Calculated properties

Q: What does PBEsol ΔSCF on r2SCAN+rVV10 geometries give for an O atom (in Cl2MoO2; bonded to Mo, and to Ge of the surface) of reacted MoO2Cl2 (inserted into a surface Ge-Ge bond) on H–Ge(100)(2×1) with one Ge–H bond per dimer atom (areal coverage of 0.78 per square nanometer) (remark: not checked against measurements; other products may be lower; less sure, as electrons probably drifted into a level that the hole pulls down)?
A: The ΔBE(O 1s) vs. O bonded to Mo in MoO₂Cl₂(g) is -2.62 eV.

Q: What does LAK ΔSCF on r2SCAN geometries give for an O atom (bonded to 2 Hf at 1.92 to 2.12 Å and 1 Mg at 1.95 Å; bonded to the added Mg; 3.4 Å into the monoclinic HfO2(001) from the electrode's outer plane) at Mg on Hf's site (2.9 Å into the monoclinic HfO2(001) from the electrode's outer plane) in a stack of Ti₃AlC(001)/m-HfO₂(001)/Ti₃AlC(001) stack (remark: atoms' shifts narrowly missed their lab check; one small model of the interface; the stack's own moments are left out; the shift's zero is unsure by a few tenths of an eV)?
A: The binding-energy shift of the O 1s photoelectron line from its mean position in defect-free m-HfO₂(001) at 3–5.5 Å from the metal is -0.69 eV.

Task: estimate the PBEsol ΔSCF on HSE06 geometries result for an O atom (bonded to 1 Al at 1.77 Å and 2 Zr at 1.96 to 2.62 Å; 1.5 Å from the defect's centre; 0.3 Å into the amorphous ZrO2 from the interface) at an O vacancy (charge +2; 1.1 Å into the amorphous Al2O3 from the interface) in a stack of a-ZrO₂/a-Al₂O₃ stack (remark: atoms' shifts narrowly missed their lab check; one small model of the interface).
Answer: O 1s chemical shift relative to the same atom in the absence of the defect 1.21 eV, initial-state part of the defect-induced O 1s BE shift (same atom, with vs. without the defect) 0.87 eV and final-state (screening) contribution to the O 1s binding energy shift relative to the same atom in the defect-free structure 0.34 eV

Q: What does r2SCAN ΔSCF give for an O atom (neighbours In at 2.10 Å (which has 5 O), In at 2.14 Å (5 O), In at 2.19 Å (5 O); 3.18 Å from the defect) at an O vacancy (charge +2; the missing O was bonded to 3 In; nearest metals In at 2.3 Å, In at 2.5 Å, In at 3.2 Å, In at 3.6 Å and In at 3.7 Å) in amorphous indium zinc oxide with an atomic In:Zn ratio of 5:1 (remark: not checked against measurements; a learned potential made the glass; includes a lasting rearrangement of the glass; without the cell's charged background, about 0.2 eV higher per unit of positive charge)?
A: The ΔBE(O 1s) relative to the O mean in the defect-free film is -0.02 eV.

Q: What does HSE06 ΔSCF on r2SCAN geometries give for a defect pair of gallium on the indium site and molybdenum on the indium site in bixbyite In₂O₃ (charge +3, on the In site with 6 O at 2.13 to 2.23 Å, atom: O with 1 Mo at 1.81 Å and 2 In at 2.30 to 2.39 Å, 1.8 Å from the defect) (remark: such values missed their lab check)?
A: The O 1s core-level shift relative to the perfect crystal is 1.88 eV.

Q: What does r2SCAN ΔSCF on HSE06 geometries give for an added O atom (bonded to 1 Zn at 1.88 Å, 1 Ga at 1.90 Å and 1 In at 2.01 Å; 1.8 Å into the amorphous InGaZnO4 from the interface) at interstitial O (charge -2; 1.8 Å into the amorphous InGaZnO4 from the interface) in a stack of amorphous SiO2 on amorphous InGaZnO4 (remark: atoms' shifts narrowly missed their lab check; one small model of the interface; includes a wider rearrangement of the stack)?
A: The O 1s binding energy shift relative to the average inside the defect-free amorphous InGaZnO₄ is -1.27 eV.

Task: estimate the r2SCAN ΔSCF on HSE06 geometries result for an O atom (bonded to 1 C at 1.47 Å and 1 Si at 1.65 Å with an angle of 111°; 2.1 Å from the defect's centre; 0.5 Å into the amorphous SiO2 from the interface) at an O vacancy (charge +2; 0.6 Å into the amorphous SiO2 from the interface) in a stack of SiO2 on 4H-SiC(11-20) (remark: atoms' shifts narrowly missed their lab check; one small model of the interface).
Answer: O 1s binding energy shift relative to the average inside the defect-free amorphous SiO₂ 1.10 eV

Q: What does PBEsol ΔSCF on HSE06 geometries give for an O atom (bonded to 4 Hf at 2.11 to 2.36 Å; 2.3 Å from the defect's centre; 5.2 Å into the monoclinic HfO2 from the interface) at an O vacancy (charge +1; spin moment 1 μB; 5.9 Å into the monoclinic HfO2 from the interface) in a stack of monoclinic HfO₂(001)/amorphous SiO₂ stack (remark: atoms' shifts narrowly missed their lab check; one small model of the interface; the mean of any spin-split line)?
A: The O 1s chemical shift relative to the same atom in the absence of the defect is 0.43 eV.

Q: What does r2SCAN ΔSCF give for a random atom in amorphous indium gallium zinc oxide with an atomic ratio of In:Ga:Zn = 1:4:1 (defects: none) (remark: not checked against measurements; a learned potential made the glass)?
A: The O 1s BE shift vs. the defect-free film's O mean (average of the 3 sites with 1 In, 2 Ga, and 1 Zn nearest neighbors) is 0.29 eV, the O 1s BE shift vs. the defect-free film's O mean (average of the 4 sites with 1 In, 1 Ga, and 1 Zn nearest neighbors) is -0.53 eV, the average Zn 2p chemical shift from the mean zinc binding energy in the defect-free film (16 sites) is -0.04 eV, the lowest of 16 site-resolved zinc 2p binding-energy shifts, with the zinc mean in the defect-free film taken as zero is -0.63 eV, the ΔBE(Zn 2p) relative to the Zn mean in the defect-free film (max of 16 sites) is 0.65 eV and the 1σ scatter in ΔE_B(Zn 2p) over 16 sites is 0.34 eV.

Q: What does r2SCAN ΔSCF on HSE06 geometries give for an O atom (bonded to 3 Al at 1.80 to 2.01 Å; 5.1 Å from the defect's centre; 3.2 Å into the amorphous Al2O3 from the interface) at an O vacancy (charge +2; 1.2 Å into the amorphous Al2O3 from the interface) in a stack of a-Al₂O₃/a-InGa₃Zn₂O₈ stack (remark: atoms' shifts narrowly missed their lab check; one small model of the interface; includes a wider rearrangement of the stack; atoms move off their sites)?
A: The O 1s chemical shift relative to the same atom in the absence of the defect is 0.97 eV.

Q: What does HSE06 ΔSCF on r2SCAN geometries give for an O atom (neighbours Zn at 1.94 Å (which has 4 O), In at 2.05 Å (4 O), In at 2.10 Å (5 O); 3.28 Å from the defect) at an O vacancy holding one H (charge +1; as H on metal; the missing O was bonded to 1 In and 2 Zn; nearest metals Zn at 1.9 Å, In at 1.9 Å, Zn at 2.4 Å, In at 3.4 Å and In at 3.5 Å) in amorphous In-Zn oxide (In:Zn = 2:1) (remark: not checked against measurements; a learned potential made the glass; without the cell's charged background, about 0.2 eV higher per unit of positive charge)?
A: The ΔBE(O 1s) relative to the O mean in the defect-free film is -0.17 eV.

Q: What does HSE06 ΔSCF on r2SCAN geometries give for an O atom (neighbours Ga at 1.88 Å (which has 5 O), Ga at 1.88 Å (4 O), Ga at 2.06 Å (5 O)) in amorphous indium gallium oxide with an atomic In:Ga ratio of 1:5 (melt-quench model no. 5, without defects) (remark: not checked against measurements; a learned potential made the glass)?
A: The ΔBE(O 1s) relative to the O mean in the defect-free film is -0.25 eV.

Task: estimate the HSE06 ΔSCF result for an O atom (bonded to 3 Al at 1.77 to 1.94 Å; 5.1 Å from the defect's centre; 2.7 Å into the amorphous Al2O3 from the interface) at an O vacancy (charge 0; 4.3 Å into the amorphous Al2O3 from the interface) in a stack of Al2O3 on Si(001) (remark: atoms' shifts narrowly missed their lab check; one small model of the interface).
Answer: O 1s chemical shift relative to the same atom in the absence of the defect 0.02 eV

Task: estimate the HSE06 ΔSCF on r2SCAN+rVV10 geometries result for an O atom (bonded to H and P; donating an H bond to F) of intact adsorbed BuPO3H2 on am-SiO₂ with a surface F concentration of 4.1 at./nm² (areal coverage of 0.69 per square nanometer) (remark: not checked against measurements; one small patch, and a learned potential made the glass; the surface is metastable, as it has a lower form).
Answer: core-level O 1s binding-energy shift (relative to O bonded to H and P in gaseous BuPO3H2) 0.97 eV

Task: estimate the HSE06 ΔSCF on r2SCAN+rVV10 geometries result for an O atom (bonded to As and 2 Ga of the surface) of reacted O3 (split into O2 (on As and Ga) and O (on As and Ga)) on clean (110)-oriented In₀.₅Ga₀.₅As surface (areal coverage of 0.69 per square nanometer) (remark: not checked against measurements; the alloy is an ordered stand-in; other products may be lower).
Answer: chemical shift ΔE_b of the oxygen 1s binding energy relative to oxygen bonded to oxygen in O₃ vapour -6.26 eV

Task: estimate the r2SCAN ΔSCF on r2SCAN+rVV10 geometries result for an O atom (in a molecule with no bond to the surface; bonded to H and C; donating an H bond to O) of intact adsorbed tBuCOOH on hydroxyl-terminated α-Al₂O₃(0001) at a bridging OH coverage of 15.3 nm⁻² (areal coverage of 0.73 per square nanometer) (remark: not checked against measurements).
Answer: core-level O 1s binding-energy shift (relative to O bonded to H and C in gaseous tBuCOOH) -2.45 eV, initial-state part of the O 1s shift (relative to O bonded to H and C in gaseous tBuCOOH) -1.06 eV and final-state (screening) part of the O 1s shift (relative to O bonded to H and C in gaseous tBuCOOH) -1.39 eV